DFT-r2SCAN predicts that the (10-17) face of HfTa2C (space group R-3m) has a surface energy γ of 2.5 J/m².